Calculated properties

Within DFT (r2SCAN), nickel substituted for aluminum at the coincidence interface of Al3Sc(111) and oxygen-terminated alpha-quartz SiO2(0001) (0.87 nm² of interface per solute atom, surface cell ratio 3:4, relative rotation 30°, residual SiO2 strain 1.7% / 1.7%) (remark: not checked against measurements; an idealized interface, with no sites tried inside the SiO2; the partner has distorted; a lower structure may exist; the conductor would break within itself first; the fracture surfaces are metastable; the bare oxygen-rich face may have a lower form) is found to have a free-surface segregation energy from a substitutional site in bulk Al3Sc (negative if bound) (solute on the Al3Sc fracture surface) of -0.06 eV.